Relaxed structures from a DFT study of B on Al's site in GaAl3P4 (P-43m)

They can include metastable forms and reference structures, such as a clean host or a free molecule. Learned potentials proposed many of the starting structures, and made any amorphous part.

A periodic cell (Al17BGa6P24), relaxed in r2SCAN with forces of up to 0.19 eV/Å left:
48
Lattice="-5.4726 -5.4726 5.4726 -5.4726 5.4726 5.4726 -5.4726 0 -10.9453" pbc="T T T"
Al -8.149 0.068 -8.216
P -6.675 1.562 -7.019
P -9.544 -1.333 -6.866
Ga -5.467 0.08 -5.55
Al -8.154 2.757 -5.519
Ga -10.954 -5.395 -5.398
Al -8.266 -2.717 -5.428
Ga -10.932 -0.073 -5.405
P -6.827 -1.324 -4.161
P -9.55 1.379 -4.134
P -9.744 -3.914 -3.931
P -12.144 -1.542 -3.92
Al -8.27 -0.064 -2.762
B -10.946 -2.73 -2.735
Al -13.624 -0.061 -2.713
Al -2.736 0.008 -2.737
Al -10.946 2.733 -2.737
Al -5.503 2.736 -2.713
P -9.749 -1.54 -1.549
P -4.105 -1.382 -1.385
P -6.887 1.319 -1.38
P -9.574 4.103 -1.37
P -15.063 -1.324 -1.313
P -12.343 1.379 -1.339
Al -8.269 -2.744 -0.066
Ga -10.963 -0.072 -0.067
Ga -5.48 -0.008 -0.004
Al -8.211 2.721 0.003
P -6.868 -1.393 1.33
P -9.584 1.311 1.326
P -9.59 -4.085 1.373
P -1.374 -1.37 1.369
P -12.35 -1.332 1.393
P -4.118 1.376 1.381
P -6.842 4.089 1.384
Al -5.448 -2.736 2.713
Al -8.212 -0.025 2.736
Al -13.745 0.07 2.743
Al -10.944 2.733 2.682
Al -5.475 2.734 2.793
P -6.832 -4.084 4.102
P -9.554 -1.395 4.144
P -6.837 1.309 4.147
P -12.304 1.376 4.093
Al -8.153 -2.743 5.542
Ga -10.941 -0.008 5.477
Al -8.21 2.721 5.469
P -9.535 1.323 6.852

A periodic cell (Al17BGa6P24, charge +2), relaxed in r2SCAN:
48
Lattice="-5.4726 -5.4726 5.4726 -5.4726 5.4726 5.4726 -5.4726 0 -10.9453" pbc="T T T"
P -6.88 -1.391 -9.528
P -6.757 1.55 -6.997
Ga -5.436 0.116 -5.574
Al -8.203 2.736 -5.493
Al -8.242 -2.579 -5.43
Ga -10.968 -0.06 -5.408
P -6.738 -1.287 -4.193
P -9.583 1.366 -4.121
P -12.231 -1.509 -3.94
P -9.512 -3.526 -3.545
Al -8.205 -0.048 -2.855
Al -2.761 0.01 -2.771
B -11.186 -2.712 -2.731
Al -5.442 -2.687 -2.745
Al -13.661 -0.04 -2.714
Al -10.919 2.741 -2.722
Al -5.492 2.722 -2.7
P -9.487 -1.937 -1.955
P -4.08 -1.355 -1.365
P -6.902 1.312 -1.391
P -9.578 4.114 -1.365
P -12.385 1.417 -1.338
Al -8.19 -2.828 -0.059
Ga -5.497 -0.017 -0.021
Al -8.195 2.743 -0.022
Ga -11.235 0.282 0.3
P -6.876 -1.393 1.317
P -9.59 -4.063 1.353
P -12.393 -1.353 1.425
P -9.527 1.368 1.384
P -4.145 1.352 1.356
P -6.846 4.094 1.378
Al -5.452 -2.731 2.696
Al -2.737 0.079 2.733
Al -5.517 2.678 2.739
Al -8.206 -0.062 2.756
Al -13.699 0.073 2.863
P -6.855 -4.062 4.089
P -9.554 -1.418 4.138
P -4.115 -1.319 4.082
P -12.195 1.343 4.126
P -6.861 1.308 4.144
P -4.109 4.077 4.099
Ga -5.767 5.21 5.222
Al -8.2 -2.757 5.548
Ga -10.887 -0.047 5.504
Al -8.236 2.697 5.468
P -9.546 1.327 6.868

A periodic cell (Al35BGa12P48), relaxed in r2SCAN:
96
Lattice="5.4726 10.9453 5.4726 5.4726 5.4726 -10.9453 -5.4726 10.9453 -5.4726" pbc="T T T"
P 1.208 17.973 -14.877
Al 2.745 10.953 -13.667
Al 0 13.692 -13.682
Al 2.676 16.483 -13.67
P 4.124 12.297 -12.284
P 1.373 15.052 -12.311
P 4.099 17.8 -12.317
P 4.064 23.232 -12.325
Ga 0.006 16.491 -11.015
Al 2.682 19.16 -11
Ga 5.463 5.55 -10.874
Al 2.791 8.219 -10.885
Ga 5.481 10.894 -10.881
Ga 0.004 10.956 -10.939
Al 2.743 13.681 -10.936
Ga 5.465 21.895 -10.946
P 1.395 12.295 -9.554
P -1.346 15.093 -9.613
P 4.107 15.063 -9.574
P 1.369 17.8 -9.581
P 4.077 20.518 -9.605
P 6.841 23.261 -9.569
P 4.266 9.423 -9.403
Al 2.798 5.541 -8.219
Al 0.001 8.224 -8.205
B 5.473 8.221 -8.206
Al 2.788 10.898 -8.196
Al 8.154 10.894 -8.219
Al -2.75 10.963 -8.188
Al -0.003 13.696 -8.207
Al 5.476 13.693 -8.207
Al 2.736 16.432 -8.209
Al 5.476 19.172 -8.207
Al 2.733 21.892 -8.222
P 4.263 7.031 -7.015
P 6.678 9.421 -7.013
P 4.102 23.264 -6.85
P 1.359 9.595 -6.833
P -1.407 12.349 -6.811
P 4.101 12.326 -6.846
P 1.367 15.065 -6.839
P 6.841 15.067 -6.841
P 4.101 17.807 -6.842
P 9.575 17.808 -6.837
P 1.368 20.536 -6.836
P 6.87 20.525 -6.808
Al 2.75 2.76 -5.481
Ga 0.013 5.49 -5.483
Al -2.748 8.234 -5.456
Al 2.791 8.234 -5.528
Ga 5.467 10.894 -5.538
Ga -0.013 10.966 -5.463
Al 2.737 13.694 -5.471
Al 8.204 13.682 -5.48
Ga 0 16.445 -5.473
Ga 5.471 16.435 -5.47
Al 2.737 19.172 -5.462
Al -2.793 13.708 -5.416
P 1.401 6.873 -4.139
P -1.402 9.619 -4.081
P 4.102 9.592 -4.104
P 1.365 12.337 -4.099
P 6.835 12.288 -4.144
P -1.364 15.066 -4.11
P 4.104 15.063 -4.101
P 9.57 15.055 -4.106
P 1.364 17.816 -4.087
P 6.845 17.804 -4.1
P 4.097 20.544 -4.088
Al 2.746 5.491 -2.751
Al 5.503 13.696 -2.759
Al 0.003 2.752 -2.732
Al 0.003 8.22 -2.737
Al 5.479 8.226 -2.741
Al 2.74 10.968 -2.738
Al -0.004 13.7 -2.73
Al 2.74 16.439 -2.732
Al -0.021 19.17 -2.707
P 1.376 4.124 -1.375
P 4.102 6.866 -1.376
P 1.374 9.592 -1.373
P 4.117 12.345 -1.379
P 1.376 15.064 -1.37
P 6.883 15.092 -1.39
P 4.096 17.816 -1.36
P 1.343 20.566 -1.324
Al 2.737 8.223 0.003
Ga 0.002 10.96 0
Ga 5.476 10.969 0.002
Al 2.745 13.699 0.002
P 1.373 6.852 1.373
P 4.106 9.593 1.371
P 1.374 12.332 1.372
P 6.852 12.341 1.369
P 4.115 15.07 1.366
Al 2.74 10.961 2.74

A periodic cell (Al17BGa6P24), relaxed in HSE06:
48
Lattice="-5.4726 -5.4726 5.4726 -5.4726 5.4726 5.4726 -5.4726 0 -10.9453" pbc="T T T"
P -6.844 -1.363 -9.572
Al -8.153 0.066 -8.214
P -6.678 1.559 -7.016
P -9.544 -1.338 -6.862
Ga -5.472 0.071 -5.543
Al -8.156 2.755 -5.514
Ga -10.947 -5.4 -5.404
Al -8.265 -2.721 -5.431
Ga -10.934 -0.069 -5.411
P -6.839 -1.333 -4.153
P -9.552 1.376 -4.131
P -9.743 -3.914 -3.927
P -12.152 -1.538 -3.923
Al -8.266 -0.056 -2.758
B -10.951 -2.727 -2.735
Al -13.629 -0.056 -2.712
Al -2.74 0.01 -2.736
Al -10.946 2.736 -2.737
Al -5.496 2.733 -2.717
P -9.744 -1.539 -1.551
P -6.837 -4.097 -1.381
P -4.099 -1.386 -1.383
P -6.884 1.329 -1.377
P -9.574 4.109 -1.374
P -15.057 -1.335 -1.321
P -12.341 1.376 -1.343
Al -8.264 -2.74 -0.065
Ga -10.959 -0.068 -0.064
Ga -5.478 -0.008 -0.007
Al -8.216 2.723 0.002
P -6.862 -1.393 1.333
P -9.581 1.316 1.335
P -9.586 -4.087 1.365
P -12.344 -1.338 1.39
P -4.112 1.375 1.38
P -6.85 4.089 1.385
Al -5.45 -2.738 2.719
Al -8.209 -0.027 2.736
Al -13.739 0.065 2.738
Al -10.946 2.734 2.688
Al -5.476 2.732 2.784
P -6.834 -4.088 4.106
P -9.556 -1.393 4.14
P -6.841 1.317 4.141
Al -8.157 -2.742 5.536
Ga -10.944 -0.009 5.478
Al -8.206 2.723 5.474
P -9.539 1.328 6.852

A periodic cell (Al17BGa6P24, charge +2), relaxed in HSE06:
48
Lattice="-5.4726 -5.4726 5.4726 -5.4726 5.4726 5.4726 -5.4726 0 -10.9453" pbc="T T T"
P -6.887 -1.395 -9.519
Al -8.207 0.086 -8.208
P -6.749 1.551 -6.995
Ga -5.43 0.123 -5.571
Al -8.202 2.733 -5.497
Al -8.241 -2.573 -5.426
Ga -10.964 -0.07 -5.413
P -6.734 -1.282 -4.193
P -9.589 1.369 -4.13
P -12.222 -1.512 -3.939
P -9.499 -3.521 -3.537
Al -8.213 -0.047 -2.867
Al -5.44 -2.686 -2.75
Al -2.762 0.012 -2.771
B -11.177 -2.713 -2.728
Al -13.659 -0.045 -2.72
Al -10.918 2.739 -2.722
Al -5.497 2.727 -2.688
P -9.477 -1.939 -1.954
P -4.082 -1.356 -1.366
P -6.91 1.302 -1.399
P -9.579 4.114 -1.365
P -12.396 1.424 -1.345
Al -8.194 -2.837 -0.057
Ga -5.499 -0.016 -0.021
Al -8.191 2.743 -0.029
Ga -11.249 0.301 0.311
P -6.883 -1.396 1.31
P -9.596 -4.057 1.367
P -12.396 -1.355 1.426
P -9.515 1.369 1.387
P -4.143 1.351 1.356
P -6.85 4.087 1.384
Al -5.453 -2.728 2.686
Al -5.515 2.675 2.74
Al -8.2 -0.065 2.761
Al -13.697 0.074 2.865
P -6.858 -4.053 4.081
P -9.55 -1.417 4.144
P -4.111 -1.325 4.074
P -12.193 1.346 4.123
P -6.857 1.307 4.148
P -4.109 4.076 4.098
Ga -5.786 5.2 5.211
Ga -10.895 -0.049 5.507
Al -8.236 2.697 5.468
Al -8.195 -2.756 5.553
P -9.544 1.324 6.867

A periodic cell (Al17BGa6P24), relaxed in DD-RSH-CAM:
48
Lattice="-5.4726 -5.4726 5.4726 -5.4726 5.4726 5.4726 -5.4726 0 -10.9453" pbc="T T T"
Al -8.15 0.067 -8.215
P -6.678 1.56 -7.018
P -9.542 -1.338 -6.866
Ga -5.473 0.069 -5.541
Al -8.153 2.756 -5.514
Ga -10.946 -5.402 -5.405
Al -8.267 -2.721 -5.431
Ga -10.935 -0.068 -5.412
P -6.843 -1.337 -4.149
P -9.549 1.38 -4.13
P -9.743 -3.912 -3.925
P -12.152 -1.539 -3.921
Al -8.269 -0.056 -2.759
B -10.951 -2.726 -2.735
Al -13.626 -0.057 -2.711
Al -2.74 0.01 -2.736
Al -10.945 2.735 -2.737
Al -5.497 2.733 -2.716
P -9.744 -1.54 -1.552
P -6.84 -4.094 -1.384
P -4.096 -1.388 -1.385
P -6.888 1.33 -1.381
P -9.572 4.105 -1.375
P -15.054 -1.338 -1.325
P -12.343 1.38 -1.343
Al -8.266 -2.741 -0.066
Ga -10.958 -0.067 -0.062
Ga -5.477 -0.008 -0.007
Al -8.216 2.723 0.002
P -6.866 -1.397 1.334
P -9.577 1.32 1.339
P -9.584 -4.084 1.369
P -1.373 -1.367 1.374
P -12.346 -1.339 1.394
P -4.109 1.378 1.383
P -6.853 4.087 1.388
Al -5.449 -2.738 2.718
Al -8.209 -0.028 2.736
Al -13.741 0.066 2.739
Al -10.946 2.734 2.688
Al -5.476 2.733 2.783
P -6.836 -4.086 4.102
P -9.553 -1.396 4.139
P -6.845 1.32 4.137
Al -8.155 -2.743 5.537
Ga -10.944 -0.008 5.478
Al -8.206 2.723 5.474
P -9.535 1.329 6.855

A periodic cell (Al17BGa6P24, charge +2), relaxed in DD-RSH-CAM:
48
Lattice="-5.4726 -5.4726 5.4726 -5.4726 5.4726 5.4726 -5.4726 0 -10.9453" pbc="T T T"
P -6.888 -1.397 -9.514
Al -8.206 0.087 -8.208
P -6.754 1.552 -6.995
Ga -5.433 0.121 -5.569
Al -8.201 2.734 -5.496
Al -8.243 -2.578 -5.426
Ga -10.966 -0.069 -5.415
P -6.739 -1.288 -4.188
P -9.587 1.371 -4.13
P -12.226 -1.512 -3.939
P -9.506 -3.518 -3.535
Al -8.217 -0.048 -2.865
Al -5.437 -2.69 -2.753
Al -2.76 0.014 -2.768
B -11.187 -2.711 -2.727
Al -13.658 -0.045 -2.719
Al -10.916 2.738 -2.722
Al -5.497 2.727 -2.687
P -9.484 -1.939 -1.954
P -4.079 -1.359 -1.369
P -6.912 1.303 -1.402
P -9.576 4.112 -1.366
P -12.396 1.425 -1.348
Al -8.198 -2.835 -0.057
Ga -5.498 -0.016 -0.022
Al -8.19 2.742 -0.029
Ga -11.237 0.288 0.299
P -6.885 -1.399 1.312
P -9.594 -4.055 1.37
P -12.396 -1.36 1.427
P -9.508 1.368 1.386
P -4.141 1.354 1.359
P -6.854 4.085 1.387
Al -5.451 -2.727 2.685
Al -5.513 2.678 2.742
Al -8.199 -0.066 2.761
Al -13.699 0.073 2.86
P -6.857 -4.047 4.08
P -9.548 -1.419 4.143
P -4.107 -1.326 4.071
P -6.86 1.311 4.144
P -12.199 1.351 4.119
P -4.104 4.076 4.098
Ga -5.778 5.208 5.22
Ga -10.897 -0.049 5.506
Al -8.234 2.698 5.47
Al -8.194 -2.756 5.553
P -9.541 1.327 6.868
